Computed values

| compound | space group | system | method | result |
|---|---|---|---|---|
| C54 TiGe2 | Fddd | (100) surface, 11.2 Å film | PBEsol | mean nearest-neighbour distance 2.568 Å; film thickness measured between the outermost atomic centers 10.06 Å; shortest interatomic distance d_min 2.522 Å |
| (11-20) ordered Mg0.5Zn0.5O surface | #156 | slab thickness = 4.9 Å | PBEsol | mean nearest-neighbour distance 1.902 Å; film thickness measured between the outermost atomic centers 3.283 Å; shortest interatomic distance d_min 1.859 Å |
| wurtzite BP | P63mc | (10-10) surface, 11.1 Å film | PBE | mean nearest-neighbour distance 1.923 Å; film thickness measured between the outermost atomic centers 9.268 Å; shortest interatomic distance d_min 1.833 Å |
| zirconium tantalum carbide ZrTaC2 | #166 | (11-20) surface, slab thickness = 6.4 Å | PBEsol | mean nearest-neighbour distance 2.118 Å; film thickness measured between the outermost atomic centers 4.736 Å; shortest interatomic distance d_min 2.045 Å |
| ordered TaS0.5Se1.5 | #160 | sheet, 2-layer stack | PBE+D3(BJ) | mean nearest-neighbour distance 2.536 Å; height difference Δz between the highest and lowest atoms 9.597 Å; avg. interlayer spacing 6.227 Å |
| (110) rock salt InSe surface | - | slab thickness = 6.3 Å | PBE | mean nearest-neighbour distance 2.868 Å; film thickness measured between the outermost atomic centers 4.067 Å; shortest interatomic distance d_min 2.820 Å |
| Zr3Cd intermetallic | - | (111) film, t ≈ 8 Å, outermost Cd atoms replaced with Al | PBEsol | mean nearest-neighbour distance 3.027 Å; height difference Δz between the highest and lowest atoms 4.923 Å; distance from a substituted site to the nearest host atom in the film 3.023 Å |
| CdZnSe2 | R3m | (11-20) surface, 4.1 Å film | LDA | mean nearest-neighbour distance 2.395 Å; film thickness measured between the outermost atomic centers 2.683 Å; shortest interatomic distance d_min 2.338 Å |
| CrSBr | Pmmn | sheet, 2 layers | r2SCAN+rVV10 | mean nearest-neighbour distance 2.428 Å; height difference Δz between the highest and lowest atoms 13.60 Å; avg. interlayer spacing 8.002 Å |
| monoclinic GaAlO3 | C2/m | (110) surface, 8.7 Å film | PBEsol | mean nearest-neighbour distance 1.793 Å; film thickness measured between the outermost atomic centers 7.988 Å; shortest interatomic distance d_min 1.750 Å |
| W3Ge2Si4 | C2/m | (010) surface, 9.2 Å film | PBE | mean nearest-neighbour distance 2.553 Å; film thickness measured between the outermost atomic centers 7.482 Å; shortest interatomic distance d_min 2.505 Å |
| ZnSiCS | #160 | sheet, 1 layer thick | PBE+D3(BJ) | mean nearest-neighbour distance 1.955 Å; height difference Δz between the highest and lowest atoms 3.172 Å; lattice parameter along the a axis 3.462 Å |
| (001) Ta4InTe4Se4 surface | #216 | slab thickness = 16.5 Å | r2SCAN | mean nearest-neighbour distance 2.610 Å; film thickness measured between the outermost atomic centers 14.58 Å; shortest interatomic distance d_min 2.461 Å |
| Sn2ScBiSb2Te8 | - | sheet | PBEsol | mean nearest-neighbour distance 2.972 Å; height difference Δz between the highest and lowest atoms 11.01 Å; lattice parameter along the a axis 4.268 Å; lattice parameter b 7.421 Å; average distance from Bi to its 6 nearest neighbors 3.123 Å; average distance from Sc to its 6 nearest neighbors 2.948 Å |
| (001) rock salt HfN surface | - | slab thickness = 4.5 Å | PBEsol | mean nearest-neighbour distance 2.212 Å; film thickness measured between the outermost atomic centers 2.321 Å; shortest interatomic distance d_min 2.212 Å |
| tantalum oxide Ta2O5 | - | (010) film, t ≈ 13 Å, outermost O atoms replaced with Se | PBEsol | mean nearest-neighbour distance 2.108 Å; height difference Δz between the highest and lowest atoms 13.70 Å; distance from a substituted site to the nearest host atom in the film 2.559 Å |
| iron nickel silicide Fe2NiSi | #216 | (110) surface, slab thickness = 5.9 Å | PBEsol | mean nearest-neighbour distance 2.369 Å; film thickness measured between the outermost atomic centers 4.065 Å; shortest interatomic distance d_min 2.328 Å |
| cadmium lead oxide CdPb3O4 | #99 | sheet, 2-layer stack | PBE+D3(BJ) | mean nearest-neighbour distance 2.308 Å; height difference Δz between the highest and lowest atoms 15.37 Å; avg. interlayer spacing 8.938 Å |
| (10-10) alpha-Hf surface | - | slab thickness = 21.9 Å | r2SCAN | mean nearest-neighbour distance 3.108 Å; film thickness measured between the outermost atomic centers 20.07 Å; shortest interatomic distance d_min 3.086 Å |
| ScAg2 | - | (100) film, about 7 Å thick, with Au for the outermost Ag | PBE | mean nearest-neighbour distance 2.803 Å; height difference Δz between the highest and lowest atoms 5.155 Å; distance from a substituted site to the nearest host atom in the film 2.776 Å |
| ordered Hf0.5Zr0.5NCl | #12 | sheet, 2-layer stack | PBE+D3(BJ) | mean nearest-neighbour distance 2.323 Å; height difference Δz between the highest and lowest atoms 15.44 Å; avg. interlayer spacing 9.200 Å |
| V3Ga intermetallic | #65 | (010) surface, slab thickness = 6.2 Å | PBE | mean nearest-neighbour distance 2.571 Å; film thickness measured between the outermost atomic centers 4.546 Å; shortest interatomic distance d_min 2.502 Å |
| (110) chalcopyrite CuInSe2 surface | - | slab thickness = 4.1 Å | r2SCAN | mean nearest-neighbour distance 2.438 Å; film thickness measured between the outermost atomic centers 2.712 Å; shortest interatomic distance d_min 2.329 Å |
| (010) PbCl2-type BaCl2 surface | - | slab thickness = 7.0 Å | r2SCAN | mean nearest-neighbour distance 3.020 Å; film thickness measured between the outermost atomic centers 6.262 Å; shortest interatomic distance d_min 2.973 Å |
| strontium palladium arsenide SrPd2As2 | #129 | (100) surface, slab thickness = 6.7 Å | PBE | mean nearest-neighbour distance 2.664 Å; film thickness measured between the outermost atomic centers 4.889 Å; shortest interatomic distance d_min 2.473 Å |
| titanium nickel silicide TiNiSi2 | #31 | (100) surface, slab thickness = 7.6 Å | PBEsol | mean nearest-neighbour distance 2.377 Å; film thickness measured between the outermost atomic centers 5.938 Å; shortest interatomic distance d_min 2.288 Å |
| (001) α-cristobalite SiO2 surface | - | slab thickness = 6.9 Å | LDA | mean nearest-neighbour distance 1.584 Å; film thickness measured between the outermost atomic centers 5.650 Å; shortest interatomic distance d_min 1.522 Å |
| magnesium tin nitride MgSnN2 | #160 | (11-20) surface, slab thickness = 6.8 Å | PBEsol | mean nearest-neighbour distance 2.004 Å; film thickness measured between the outermost atomic centers 5.311 Å; shortest interatomic distance d_min 1.935 Å |
| (010) ordered CdSe0.2Te0.8 surface | #160 | slab thickness = 4.5 Å | PBEsol | mean nearest-neighbour distance 2.683 Å; film thickness measured between the outermost atomic centers 2.888 Å; shortest interatomic distance d_min 2.561 Å |
| PbGeBr2I2 | P2/m | sheet, 2 layers | rVV10 | mean nearest-neighbour distance 2.987 Å; height difference Δz between the highest and lowest atoms 10.61 Å; avg. interlayer spacing 6.653 Å |
| HfVO4 | P21 | (001) surface, 9.9 Å film | PBEsol | mean nearest-neighbour distance 1.950 Å; film thickness measured between the outermost atomic centers 9.198 Å; shortest interatomic distance d_min 1.883 Å |
| D023 HfAl3 | I4/mmm | (100) surface, 8.0 Å film | PBE | mean nearest-neighbour distance 2.833 Å; film thickness measured between the outermost atomic centers 6.261 Å; shortest interatomic distance d_min 2.797 Å |